| Compound | Space group | System | Functional | Remark | Result |
|---|---|---|---|---|---|
| diamond cubic silicon | - | gallium at a substitutional site next to selenium at a substitutional site, net spin 0 μB at charge +1 and 1 μB at charge 0 | HSE06 | - | mass-weighted displacement ΔQ between the charge states (+1/0) 0.87 amu^½ Å; largest displacement of an atom between the charge states (+1/0) 0.06 Å |
| interstitial H near the interface of ZrO₂/SiO₂ on Si(001) | - | 1.0 Å into the amorphous ZrO2 from interface 3, the second interface of SiO2 with ZrO2, bonded to 1 O at charge +1, bonded to 2 Zr at charge -1 | HSE06 | one site in one model; one charge is only metastable; the H stays a proton, with its electrons on the stack's own atoms; not converged with the cell's size; its depth differs with its charge; this method missed its lab check; includes rebonding | mass-weighted displacement ΔQ between the charge states (0/-1) 8.7 amu^½ Å |
| ferroelectric orthorhombic hafnium oxide | - | hafnium-site tungsten, net spin 1 μB at charge +1 and 2 μB at charge 0 | DD-r²SCAN | - | mass-weighted displacement ΔQ between the charge states (+1/0) 1.68 amu^½ Å; largest displacement of an atom between the charge states (+1/0) 0.11 Å |
| wurtzite AlN | P63mc | C on Al's site, net spin 1 μB at charge -2 and 0 μB at charge -3, in a metastable form at charge -3 | HISS | it has rearranged away from the named sites; one charge is never the lowest (negative U) | mass-weighted displacement ΔQ between the charge states (-2/-3) 6.68 amu^½ Å; largest displacement of an atom between the charge states (-2/-3) 1.37 Å |
| α-quartz silica | - | silicon-site aluminum next to silicon-site carbon, net spin 1 μB at charge 0 and 0 μB at charge -1 | r2SCAN | - | mass-weighted displacement ΔQ between the charge states (0/-1) 5.83 amu^½ Å; largest displacement of an atom between the charge states (0/-1) 0.68 Å |
| ceria (CeO₂) | Fm3̄m | vacancy on the oxygen sublattice, net spin 0 μB at charge +2 and 1 μB at charge +1 | DD-r²SCAN | - | mass-weighted displacement ΔQ between the charge states (+2/+1) 1.14 amu^½ Å; largest displacement of an atom between the charge states (+2/+1) 0.10 Å |
| corundum (alumina) | - | tungsten interstitial defect, net spin 0 μB at charge +4 and 1 μB at charge +3 | r2SCAN | the same atoms are lower as another defect; one charge is never the lowest (negative U); the spin is unsure; it has rearranged away from the named sites | mass-weighted displacement ΔQ between the charge states (+4/+3) 1.70 amu^½ Å; largest displacement of an atom between the charge states (+4/+3) 0.14 Å |
| 4H-silicon carbide | P6₃mc | carbon-site phosphorus next to silicon-site scandium, on the quasi-cubic site of C and the quasi-cubic site of Si, net spin 1 μB at charge +1 and 0 μB at charge 0 | r2SCAN | - | mass-weighted displacement ΔQ between the charge states (+1/0) 0.77 amu^½ Å; largest displacement of an atom between the charge states (+1/0) 0.09 Å |
| cubic cadmium telluride | - | cadmium-site antimony, net spin 0 μB at charge +1 and 1 μB at charge 0 | HISS | - | mass-weighted displacement ΔQ between the charge states (+1/0) 9.61 amu^½ Å; largest displacement of an atom between the charge states (+1/0) 0.72 Å |
| O vacancy near the interface of SiO₂ deposited on the polar faces of Al₀.₂₅Ga₀.₇₅N | - | 1.4 Å into the amorphous SiO2 from interface 2, the N face, (000-1), of Al0.25Ga0.75N against SiO2, at a site bonded to 2 Si | HSE06 | one site in one model; not converged with the cell's size; this method missed its lab check; includes rebonding | mass-weighted displacement ΔQ between the charge states (+2/0) 9.0 amu^½ Å |
| β-gallium oxide | - | oxygen-site carbon next to a vacancy on the oxygen sublattice, on the O site with 3 Ga neighbours at a mean 1.91 Å and the O site with 4 Ga neighbours at a mean 2.01 Å, net spin 1 μB at charge +1 and 0 μB at charge 0, in a metastable form at charge +1 | DD-r²SCAN | one charge is never the lowest (negative U) | mass-weighted displacement ΔQ between the charge states (+1/0) 3.05 amu^½ Å; largest displacement of an atom between the charge states (+1/0) 0.20 Å |
| diamond-cubic Ge | Fd-3m | In on Ge's site next to In on Ge's site, net spin 0 μB at charge 0 and 1 μB at charge -1 | r2SCAN | the pair isn't bound at some charges | mass-weighted displacement ΔQ between the charge states (0/-1) 1.82 amu^½ Å; largest displacement of an atom between the charge states (0/-1) 0.07 Å |
| zinc-blende GaP | F-43m | As on Ga's site, net spin 0 μB at charge +2 and 1 μB at charge +1 | r2SCAN | the same atoms are lower as another defect | mass-weighted displacement ΔQ between the charge states (+2/+1) 1.40 amu^½ Å; largest displacement of an atom between the charge states (+2/+1) 0.09 Å |
| tetragonal SrTiO3 | I4/mcm | Ag on Ti's site, net spin 2 μB at charge -1 and 1 μB at charge -2 | DD-r²SCAN | depends on the cell's size; may include a distortion of the host itself | mass-weighted displacement ΔQ between the charge states (-1/-2) 4.09 amu^½ Å; largest displacement of an atom between the charge states (-1/-2) 0.26 Å |
| beta-Si3N4 | P63/m | Tc on Si's site, net spin 2 μB at charge +1 and 1 μB at charge 0 | HISS | - | mass-weighted displacement ΔQ between the charge states (+1/0) 1.04 amu^½ Å; largest displacement of an atom between the charge states (+1/0) 0.08 Å |
| anatase titanium dioxide | - | titanium-site scandium, net spin 1 μB at charge 0 and 0 μB at charge -1 | DD-r²SCAN | the same atoms are lower as another defect | mass-weighted displacement ΔQ between the charge states (0/-1) 2.54 amu^½ Å; largest displacement of an atom between the charge states (0/-1) 0.21 Å |